DFT results

crystal & space group & case & functional & remark & result \\
\hline
adsorbate-free Pd(111) surface & - & ordered monolayer of the thiol C10H5F17S (R-SH → RS* + ½ H2, R = 1H,1H,2H,2H-perfluorodecyl), 2.54 molecules/nm², 1 per cell & optB88-vdW on rev-vdW-DF2 geometries & not checked against measurements; r2SCAN+rVV10's magnetism here may be an artefact & energy of reaction per attached molecule starting from the unfunctionalised substrate and the gas (negative if downhill) -2.73 eV \\
product complex (PC) for the ligand exchange NiCl2(g) + Zn(C2H5)2(g) → Ni(C2H5)Cl(g) + Zn(C2H5)Cl(g) & - & spin triplet & ωB97M-V//ωB97X-D3(BJ) & not checked against measurements & relative enthalpy at 298 K (vs. separated reactants) -134.5 kJ/mol \\
amorphous In-Ga-O with In:Ga = 1:2 & - & O atom (bonded to 2 In and 1 Ga; 3.73 Å from the defect) at an O vacancy (charge 0; the missing O was bonded to 2 In and 1 Ga; nearest metals Ga at 1.5 Å, In at 1.8 Å, In at 2.3 Å, Ga at 3.4 Å and Ga at 3.4 Å) & HSE06 on r²SCAN geometries & such values missed their lab check; a learned potential made the glass & ¹⁷O quadrupole coupling C_Q (eQV_zz/h) 5.45 MHz \\
cubic TiC & Fm-3m & In_C defect, Δμi ≤ 0 and vacancy E_f ≥ 0 as the only bounds on the rich limits, no limits from other compounds & PBEsol on r²SCAN geometries & not checked against measurements & solution energy of In under Ti-rich conditions, relative to bulk In 5.31 eV; solution energy of In under C-rich conditions, relative to bulk In 5.98 eV \\